Within HSE06-D3(BJ)//r2SCAN+rVV10, the reaction SiH2Cl2(g) → SiH2Cl* + Cl* (dissociative adsorption) at neighbouring atoms of two dimers in one row (bare Ge and bare Ge) on otherwise H-terminated Si(001)-(2×1) (in-plane supercell area 2.36 nm²) (remark: r2SCAN+rVV10 missed its lab check on barriers; a barrierless path may exist) is found to have an activation barrier relative to the adsorbed state of 0.19 eV, an apparent activation energy (TS relative to the separated reactants) of -0.39 eV, a reverse barrier of 1.61 eV and a ΔE‡_overall, largest rise from any state to a subsequent one of 0.19 eV.